Computed values

crystal & symmetry & system & method & remark & result \\
\hline
GaN & - & Na-for-Ga substitution, spin magnetic moments of 2 and 1 μB in charge states 0 and -1, respectively & DFT-HSE06 & the carrier changes its orbital on the way; from an extrapolated curve; such barriers missed their lab check, and real ones can be far lower & height of the crossing point above the initial-state minimum in the configuration coordinate diagram, hole capture at q = -1 0.14 eV \\
monoclinic HfO$_2$ & - & P-for-Hf substitution, spin magnetic moments of 1 and 0 μB in charge states 0 and -1, respectively & HISS & one charge is never the lowest (negative U); the host also self-traps holes; such barriers missed their lab check, and real ones can be far lower & height of the crossing point above the initial-state minimum in the configuration coordinate diagram, hole capture at q = -1 0.88 eV; Marcus hole-capture barrier, q = -1 0.58 eV \\
4H-SiC & - & Mn-for-Si substitution, Si(h) site, total magnetization 2 μ_B (q = +1) and 3 μ_B (q = 0) & DFT-r2SCAN & from an extrapolated curve; such barriers missed their lab check, and real ones can be far lower & height of the crossing point above the initial-state minimum in the configuration coordinate diagram, electron capture at q = +1 1.06 eV \\
α-quartz SiO$_2$ & P3$_2$21, #154 & vanadium-for-Si substitution, spin magnetic moments of 1 and 2 μB in charge states 0 and -1, respectively & DFT-HSE06 & such barriers missed their lab check, and real ones can be far lower & height of the crossing point above the initial-state minimum in the configuration coordinate diagram, electron capture at q = 0 0.51 eV; Marcus activation energy for electron capture by the defect in charge state 0 0.49 eV \\
beta-Si$_3$N$_4$ & P6$_3$/m, #176 & native N interstitial, M$_{tot}$ = 0 μ_B at q = -1, M$_{tot}$ = 1 μ_B at q = -2, metastable state at q = -1 & DFT-HSE06 & one charge is never the lowest (negative U); such barriers missed their lab check, and real ones can be far lower & height of the crossing point above the initial-state minimum in the configuration coordinate diagram, electron capture at q = -1 0.21 eV; height of the crossing point above the initial-state minimum in the configuration coordinate diagram, hole capture at q = -2 1.23 eV \\
Si & - & substitutional In, spin magnetic moments of 1 and 0 μB in charge states 0 and -1, respectively & DD-r²SCAN & depends on the cell's size; from an extrapolated curve; such barriers missed their lab check, and real ones can be far lower & height of the crossing point above the initial-state minimum in the configuration coordinate diagram, hole capture at q = -1 0.22 eV \\
InGaZnO$_4$ & P2/m, #10 & Ag-for-Ga substitution, cation-ordered cell, M = 0 μB at charge 0, M = 1 μB at charge -1 & DFT-r2SCAN & such barriers missed their lab check, and real ones can be far lower & height of the crossing point above the initial-state minimum in the configuration coordinate diagram, electron capture at q = 0 0.00 eV; Marcus activation energy for electron capture by the defect in charge state 0 0.01 eV; height of the crossing point above the initial-state minimum in the configuration coordinate diagram, hole capture at q = -1 0.02 eV; Marcus hole-capture barrier, q = -1 0.01 eV \\
monoclinic ZrO$_2$ & - & Hg-for-Zr substitution, M$_{tot}$ = 0 μ_B at q = 0, M$_{tot}$ = 1 μ_B at q = -1, metastable state at q = 0 & DFT-HSE06 & a lower electronic state was found; one charge is never the lowest (negative U); the host also self-traps holes; such barriers missed their lab check, and real ones can be far lower & height of the crossing point above the initial-state minimum in the configuration coordinate diagram, hole capture at q = -1 0.00 eV; Marcus hole-capture barrier, q = -1 0.01 eV \\